First-principles data

Crystal  System  Method  Remark  Result
a-Al₂O₃–HfO₂–Nb₂O₅ (30.5 mol% Al₂O₃, 47.3 mol% HfO₂, 22.1 mol% Nb₂O₅)  -  r2SCAN+rVV10  a learned potential made the glass  ρ 5.75 g/cm3
a-Al₀.₅₅Hf₀.₃₄Mg₀.₁₁O₁.₅N₀.₀₈  -  DFT-r2SCAN  a learned potential made the glass  dielectric constant κ (static) 13.491
a-Ge₂₅Si₃₉S₃₆ (at.%)  -  r2SCAN+rVV10  a learned potential made the glass; this method failed its lab check; its conductivities tend to be low  100 K thermal conductivity by the Allen-Feldman (AF) method 0.244 W m⁻¹ K⁻¹; 150 K thermal conductivity by the Allen-Feldman (AF) method 0.283 W m⁻¹ K⁻¹; 200 K thermal conductivity by the Allen-Feldman (AF) method 0.303 W m⁻¹ K⁻¹; 250 K thermal conductivity by the Allen-Feldman (AF) method 0.314 W m⁻¹ K⁻¹; 400 K thermal conductivity by the Allen-Feldman (AF) method 0.328 W m⁻¹ K⁻¹; 500 K thermal conductivity by the Allen-Feldman (AF) method 0.331 W m⁻¹ K⁻¹
amorphous Sn61Zn20Hf19 oxide  -  r2SCAN+rVV10  a learned potential made the glass; this method failed its lab check; its conductivities tend to be low  κAF(300 K) 0.821 W m⁻¹ K⁻¹; thermal diffusivity a (T = 300 K) 0.324 mm²/s
a-Si₈Te₁₄Se₇₈ (at.%)  -  r2SCAN+rVV10  a learned potential made the glass  ρ 4.246 g/cm3; modulus of elasticity 12.450 GPa; average coordination number Z 2.183; mean bond length 2.401 Å; energy of formation -0.019 eV per atom
amorphous In79Zn11Zr10 oxide  -  r2SCAN+rVV10  a learned potential made the glass; this method failed its lab check; its conductivities tend to be low  100 K thermal conductivity by the Allen-Feldman (AF) method 0.455 W m⁻¹ K⁻¹; 150 K thermal conductivity by the Allen-Feldman (AF) method 0.601 W m⁻¹ K⁻¹; 200 K thermal conductivity by the Allen-Feldman (AF) method 0.702 W m⁻¹ K⁻¹; 250 K thermal conductivity by the Allen-Feldman (AF) method 0.771 W m⁻¹ K⁻¹; 400 K thermal conductivity by the Allen-Feldman (AF) method 0.874 W m⁻¹ K⁻¹; 500 K thermal conductivity by the Allen-Feldman (AF) method 0.904 W m⁻¹ K⁻¹
a-ZnO–SnO₂–Ga₂O₃–Al₂O₃ (62.5 mol% ZnO, 23.9 mol% SnO₂, 7.4 mol% Ga₂O₃, 6.2 mol% Al₂O₃)  -  r2SCAN+rVV10  a learned potential made the glass  Cahill-Watson-Pohl minimum thermal conductivity at T = 300 K 0.99 W m⁻¹ K⁻¹; Cahill-Pohl minimum thermal conductivity at high temperature 1.1 W m⁻¹ K⁻¹; longitudinal acoustic velocity 5.17 km s⁻¹; transverse sound speed cT 2.67 km s⁻¹
amorphous N55Si45 at 2.805 g/cm³  -  r2SCAN+rVV10  a learned potential made the glass  electronic dielectric constant 4.57; static dielectric constant κ 9.15
a-O₆₆.₆₇Ti₃₃.₃₃  interstitial iron atom, site-averaged  DFT-HSE06  this method failed its lab check; a learned potential made the glass  effective electron–electron correlation energy U (charge state +3) 1.47 eV
a-Al₀.₄₉B₀.₃₉Si₀.₁₂O₀.₈₆N₀.₄₆  -  r2SCAN+rVV10  a learned potential made the glass  ρ 2.763 g/cm3; modulus of elasticity 149.351 GPa; mean cationic coordination number ⟨CN⟩ 3.824; mean bond length 1.691 Å; energy of formation -2.241 eV per atom
a-O₆₀Y₄₀  bismuth-on-yttrium substitution, site-averaged  DFT-HSE06  this method failed its lab check; a learned potential made the glass  transition level ε(2+/0) measured from the VBM 1.46 eV; transition level ε(2+/0) measured down from the CBM 3.73 eV
amorphous Ag24Se76  -  r2SCAN+rVV10  a learned potential made the glass  harmonic phonon specific heat at 100 K 0.224 J/(g K); harmonic phonon specific heat at 150 K 0.255 J/(g K); harmonic phonon specific heat at 200 K 0.269 J/(g K); harmonic phonon specific heat at 250 K 0.276 J/(g K); harmonic phonon specific heat at 300 K 0.280 J/(g K); harmonic phonon specific heat at 400 K 0.285 J/(g K)